DFT results

compound; space group; theory; remark; formation energy per atom [eV per atom]
Ta2W3Mn; R-3m; r²SCAN; -; 0.0
trigonal Al3 In3 P1 Sb5; P3m1; MACE-MPA-0 (machine-learned potential); -; -0.2
CrNi4; I4/m; HSE06; -; 0.4
orthorhombic Al2 As5 B2 Ga1; Imm2; r²SCAN; -; -0.2
monoclinic Pb3 S1 Se2; C2/c; rev-vdW-DF2; doubtful: it includes the strain energy of another functional's geometry; -0.6
La2Mn4AlGa3C2; I4mm; PBEsol; -; -0.4
AgYSn2; P4/mmm; SCAN; -; -0.5
rhombohedral LaScO₃ (lanthanum scandium oxide); R3c; LDA; doubtful: it includes the strain energy of another functional's geometry; -3.9
tetragonal La1 Li1 Mg1 Pd2; I4̄m2; PBEsol; -; -0.6
hexagonal Ge1 Sc2 Te1; P6₃/mmc; r²SCAN; -; -1.2
InGa3As3N; Pm; PBEsol; -; -0.2
trigonal Cd3 La1 Y2; P3̄m1; PBEsol; -; -0.3